Computed values

- OH-terminated α-cristobalite SiO₂(101) bearing 4.9 single Si–OH groups per square nanometer, surface O atom (bonded to Si, and to Mg of the adsorbate; 0.3 Å below the adsorbate-free surface's top heavy atom) beside the adsorbed product of the step O-Mg(C5H5)* + NH3 → O-Mg(NH2)* + CpH (earlier: MgCp2 binds at O-H and loses Cp as CpH), at a coverage of 0.61/nm²: r²SCAN ΔSCF on r²SCAN+rVV10 geometries (remark: its lab check passed, but had no case like this; the product may have lower forms) BE(O 1s) relative to E_vac of the surface prior to adsorption (single-line experimental calibration) 536.35 eV, O 1s chemical shift referenced to the substrate's own O 1s line -1.62 eV, initial-state contribution to the O 1s core-level shift relative to the substrate peak -1.40 eV, O 1s core-level shift from the substrate line (final-state part only) -0.22 eV
- amorphous InGaZnO4 with 6.9 OH per nm², surface O atom (bonded to H and Ga, and to Si of the adsorbate; 1.4 Å below the adsorbate-free surface's top heavy atom) beside intact adsorbed SiH3(NMe2), coverage 0.86 per nm²: HSE06 ΔSCF on r²SCAN+rVV10 geometries (remark: its lab check passed, but had no case like this; one small patch, and a learned potential made the glass; the surface is metastable, as it has a lower form; partly dissociated, with a bond stretched by over 18%) BE(O 1s) relative to E_vac of the surface prior to adsorption (single-line experimental calibration) 537.24 eV, O 1s chemical shift referenced to the substrate's own O 1s line 2.70 eV
- surface-hydroxylated m-ZrO₂(1̄11) (4.5 OH_br/nm²), surface O atom (bonded to 4 Zr; 2.6 Å below the surface's top heavy atom; one of 6 alike): PBEsol ΔSCF on r²SCAN+rVV10 geometries (remark: its lab check passed, but had no case like this) O 1s core-electron binding energy (CEBE) relative to vacuum after calibration to a single measured line 534.77 eV, O 1s chemical shift referenced to the substrate's own O 1s line -0.06 eV
- hydroxylated α-Al2O3(0001), with 15.3 bridging OH per nm², surface O atom (bonded to H and 2 Al, and to Ga of the adsorbate; donating 2 H bonds to O; level with the adsorbate-free surface's top heavy atom) beside intact adsorbed GaF3, coverage 0.73 per nm²: HSE06 ΔSCF on r²SCAN+rVV10 geometries (remark: its lab check passed, but had no case like this) BE(O 1s) relative to E_vac of the surface prior to adsorption (single-line experimental calibration) 536.97 eV, O 1s chemical shift referenced to the substrate's own O 1s line 2.82 eV
- pristine RuAl(110), O atom (bonded to W, and to Al and Ru of the surface) of intact adsorbed WOCl4, at a coverage of 1.00/nm²: PBEsol ΔSCF on r²SCAN+rVV10 geometries (remark: its lab check passed, but had no case like this; at best metastable, as a reacted form is lower) O 1s XPS peak position on a Fermi-referenced binding-energy scale calibrated with one measured line 531.01 eV
- Si(100)-(2×1), with one Cl on each dimer atom, O atom (in Cl2MoO2; bonded to Mo, and to Si of the surface) of reacted MoO2Cl2 (turned into Cl3MoO2 (with Cl from the slab, on Si)), coverage 0.85 per nm²: PBEsol ΔSCF on r²SCAN+rVV10 geometries (remark: its lab check passed, but had no case like this; other products may be lower; less sure, as electrons probably drifted into a level that the hole pulls down) BE(O 1s) relative to E_vac of the surface prior to adsorption (single-line experimental calibration) 536.61 eV
- half-monolayer (2×1) phase of O in triply coordinated sites on Mo(110), surface O atom (bonded to 3 Mo, and to Hf of the adsorbate; 0.1 Å above the adsorbate-free surface's top heavy atom; one of 2 alike) beside intact adsorbed Hf(OMe)4, at a coverage of 0.89/nm²: RPBE ΔSCF on r²SCAN+rVV10 geometries (remark: its lab check passed, but had no case like this) O 1s XPS peak position on a Fermi-referenced binding-energy scale calibrated with one measured line 530.64 eV
- bare monoclinic HfO2(001), surface O atom (bonded to H and 2 Hf; donating an H bond to F; 0.1 Å above the adsorbate-free surface's top heavy atom) beside reacted HF (split into F (on Hf) and H (on O)), coverage 0.95 per nm²: HSE06 ΔSCF on r²SCAN+rVV10 geometries (remark: its lab check passed, but had no case like this; the surface is metastable, as it has a lower form; other products may be lower) BE(O 1s) relative to E_vac of the surface prior to adsorption (single-line experimental calibration) 537.49 eV, O 1s chemical shift referenced to the substrate's own O 1s line 1.45 eV
- bare Ir(111), O atom (bonded to C, and to Ir of the surface) of intact adsorbed acetone, coverage 0.98 per nm²: RPBE ΔSCF on r²SCAN+rVV10 geometries O 1s XPS peak position on a Fermi-referenced binding-energy scale calibrated with one measured line 531.85 eV
- Ru(0001), with a quarter layer of O in hcp hollows (2×2), surface O atom (bonded to H and 2 Ru; 0.5 Å above the adsorbate-free surface's top heavy atom) beside the adsorbed product of the step H2S → SH* + H* (H2S dissociates at a bond to H), coverage 0.99 per nm²: r²SCAN ΔSCF on r²SCAN+rVV10 geometries (remark: the product may have lower forms) O 1s XPS peak position on a Fermi-referenced binding-energy scale calibrated with one measured line 530.62 eV
- TiN(111), with a full layer of O in the places of the next N, and H on one O in three, surface O atom (bonded to 3 Ti; 0.1 Å below the adsorbate-free surface's top heavy atom) beside intact adsorbed MoCl5, coverage 1.08 per nm²: PBEsol ΔSCF on r²SCAN+rVV10 geometries (remark: its lab check passed, but had no case like this; an idealized termination; may be in another magnetic state; a bond of the surface opens) O 1s XPS peak position on a Fermi-referenced binding-energy scale calibrated with one measured line 529.95 eV
- amorphous Al2O3 between Ru(0001) electrodes, O atom (bonded to 3 Al at 1.76 to 1.89 Å; 3.7 Å into the amorphous Al2O3 from the electrode's outer plane) in a stack: LAK ΔSCF on r²SCAN geometries (remark: atoms' shifts narrowly missed their lab check; one small model of the interface; the stack has a lower, rebuilt form; the oxide's binding energies are probably too high) Fermi-level-referenced O 1s binding energy (calibrated with one measured line) 531.81 eV
- fluorinated wurtzite ZnO(0001), with 5.6 bridging F per nm², surface O atom (bonded to 4 Zn; 2.0 Å below the surface's top heavy atom; one of 6 alike): HSE06 ΔSCF on r²SCAN+rVV10 geometries (remark: its lab check passed, but had no case like this; the slab has an unscreened polarization field) O 1s core-electron binding energy (CEBE) relative to vacuum after calibration to a single measured line 535.70 eV
- clean In₂O₃(111) (bixbyite, space group Ia-3), O atom (in C5H7O2; bonded to C, and to In of the surface; one of 2 alike) of reacted acetylacetone (enol) (split into C5H7O2 (on In) and H (on O)), at a coverage of 0.56/nm²: HSE06 ΔSCF on r²SCAN+rVV10 geometries (remark: other products may be lower) BE(O 1s) relative to E_vac of the surface prior to adsorption (single-line experimental calibration) 536.68 eV, O 1s chemical shift referenced to the substrate's own O 1s line 1.78 eV